Compound	Space group	System	Functional	Result
CsRbH2Cl4	I422	(100) surface, 3.6 Å film	HSE	computed minimum direct energy gap 6.450 eV
Hg2Zn3Cd5S4Se6	Cm	-	Stillinger-Weber (force field)	bulk elastic modulus 63 GPa
As2 C2 Nb1 Ti5	Amm2	-	PET-MAD-S 1.6 (machine-learned potential)	v$_t$ (polycrystal) 4.041 km/s; Debye temperature (elastic) 555.4 K
FeIr4Zn	-	(110) film, about 8 Å thick, with Co for the outermost Fe	r²SCAN	mean density of states in a window of roughly ±0.2 eV centred on E$_F$ 0.995 states/eV per atom; spin polarization near the Fermi level -3.80 %; max. atomic spin moment m$_s$ 3.133 μB